formula, symmetry, system, method, remark, result
KBiSe2, R3m, -, r²SCAN, -, ΔHf -0.90 eV/atom
Rh2LaB2N, "I4/mmm, no. 139", -, PBEsol, -, bulk modulus 217 GPa
Nb5Te4, "I4/m, no. 87", "point defect Ge_Nb (12-fold site), 1/15 substitution", r²SCAN, "doubtful: the cells may differ in a second way, such as a distortion that only some of them made, so their differences needn't come from the stated change", energy of substitution -0.69 eV
Ga4Pd4La3, "Immm, no. 71", -, r²SCAN, -, calculated band-gap energy 0.00 eV
Bi2SbAu3F18, Immm, -, PBEsol, -, N(E) within ~0.4 eV of EF 0.233 states/eV per atom
Ti3LiO6, "R3, no. 146", "neutral point defect Ti_Li, 40-atom supercell, referenced to the pure elements", MACE-MPA-0 (machine-learned potential), -, defect formation enthalpy ΔHf 0.02 eV
Ga4Se3S, "Pmc21, no. 26", "neutral point defect Va_Ga (site 3 of 4), 32-atom supercell, referenced to the pure elements", r2SCAN+rVV10, -, defect formation enthalpy ΔHf 2.72 eV
ZnTa2O6, P42/mnm, "(100) surface, 9.5 Å film", HSE06, -, ionization potential 8.84 eV
HP2-silicon(IV) sulfide, -, "point defect Ir_Si (site 1 of 3), 1/12 substitution", PET-OMat-S (machine-learned potential), -, energy of substitution 2.87 eV
TlFrCl3, "Fm-3m, no. 225", -, PET-MAD-S 1.6+D3(BJ) (machine-learned potential), without LO-TO splitting, ω_max(Γ) 223 cm^-1
CoAgK2H6, "P-3m1, no. 164", "(11-20) surface, 8.4 Å thin film", HISS, -, CBM depth below vacuum 1.80 eV
Hf6InN, R-3, "neutral N vacancy, 32-atom cell, from the pure elements", r²SCAN, doubtful, defect formation enthalpy ΔHf 3.99 eV